Within PBEsol, Tl5Br4I (space group C2/m) (remark: doubtful) is found to have a hole mass (harmonic mean over directions) of 0.343 m_e.